| Crystal | Symmetry | System | observed | Method | Formation energy [eV per atom] |
|---|---|---|---|---|---|
| ZrWC2 | P63/mmc | - | - | r2SCAN | -0.6 |
| lutetium tetraboride | P4/mbm | - | - | r2SCAN | -0.6 |
| WB$_{3}$P$_{5}$ | P6$_{3}$mc | - | - | r2SCAN | -0.4 |
| RbNiPdF5 | Amm2 | - | - | r2SCAN+U | -2.1 |
| tetragonal GaIn6Sm | P4/mmm, No. 123 | - | - | r2SCAN | -0.3 |
| Mg2RuH4 | Cmcm | - | - | PBE | -0.3 |
| La3O4 | P-3m1 | - | - | PBEsol | -3.3 |
| RbKBe$_{2}$O$_{3}$ | Pnma | - | - | r2SCAN+rVV10 | -2.3 |
| Sr4Ir5Sn3 | Amm2 | no spin | - | r2SCAN | -0.4 |
| diindium triselenide | Cc | - | In2Se3 (hexagonal): formation enthalpy -343 kJ/mol | r2SCAN | -0.7 |
| chromium silicon tritelluride | R$\bar{3}$ | - | - | r2SCAN+rVV10 | -0.3 |
| Na3MgHP2O8 | P-1 | - | - | HSE06 | -2.3 |
| ScZr$_{2}$Ge$_{2}$ | P4/mbm | - | - | r2SCAN | -0.9 |
| BeMnO$_{3}$ | R$\bar{3}$c | - | - | r2SCAN+U | -2.2 |
| Li$_{11}$Bi$_{2}$I$_{5}$ | R3m | - | - | r2SCAN+rVV10 | -1.0 |
| tetragonal CuRh5Sc2B2 | I4/mmm, No. 139 | - | - | r2SCAN | -0.7 |
| Ta4VGe3B | Cmcm | - | - | PBE | -0.4 |
| Na$_{3}$La$_{5}$Sb$_{6}$ | R3 | - | - | r2SCAN+rVV10 | -1.1 |
| Sr$_{2}$LaTaO$_{6}$ | I4/m | - | - | r2SCAN | -3.3 |
| LaRu2As2 | I4/mmm | - | - | r2SCAN | -0.9 |
| LaAg$_{4}$F$_{12}$ | Im$\bar{3}$ | - | - | r2SCAN | -2.0 |
| UV$_{2}$O$_{6}$ | P$\bar{3}$1m | - | - | r2SCAN+U | -2.8 |
| TlAuS$_{2}$ | C2/c | - | - | r2SCAN | -0.2 |
| KUO$_{2}$(AsO$_{4}$) | Cmme | - | - | PBE | -2.3 |
| LuMn$_{2}$Si$_{2}$ | I4/mmm | - | - | r2SCAN | -0.6 |
| Ba2CaAl3Ge3 | P63/mmc | - | - | r2SCAN | -0.6 |
| ZrTiO4 | P2/c | - | ZrTiO4 (Pbcn): formation enthalpy -2024.1 kJ/mol (298 K) | r2SCAN | -3.5 |
| CaB2O4 | C2/c | no spin | CaB2O4 (orthorhombic, Pbcn): formation enthalpy -2031 kJ/mol | r2SCAN+U | -3.0 |
| MgMn$_{6}$Ga$_{2}$Ge$_{4}$ | P6/mmm | - | - | r2SCAN | -0.1 |
| CoBeB | P3$_{2}$12 | - | - | r2SCAN | -0.1 |
| Li$_{2}$MgHfO$_{4}$ | I$\bar{4}$m2 | - | - | PBE | -2.7 |
| Li2CaGeO4 | Pmn21 | - | - | r2SCAN | -2.4 |